Computed values

At the HISS + one-dimensional multiphonon theory with HSE06 coupling level, the point defect Re_{Ga} in monoclinic indium gallium zinc oxide in #10 (cation-ordered structure, total magnetic moment 1 μB for q = +3 and 2 μB for q = +2) (remark: from an extrapolated curve; other routes probably dominate; the repulsion is overstated; such values missed their lab check badly, and real capture can be far faster) shows a direct NMP hole capture cross section, 300 K, charge state +2 of 8e-23 cm². At the HSE06-D3(BJ)//r2SCAN+rVV10 level, the reaction Ru(C6H6)(chd·H)* + H2 → RuH(C6H6)(chd·H)* + H* (with that H on an atom that held the fragment) on methylated amorphous SiO2 (a model of SiOCH), with 2.8 Si-CH3 and 1.4 OH per nm², carrying the product of O-H* + Ru(C6H6)(chd) → O-Ru(C6H6)(chd·H)* (slab cell with a surface area of 1.45 nm²) (remark: not checked against measurements; a product has no bond to the surface, and might desorb; one patch of a glass that a learned potential made; other bonds change too; the slab may have a lower form) shows a reaction energy to the adsorbed products, relative to the separated reactants of -0.57 eV.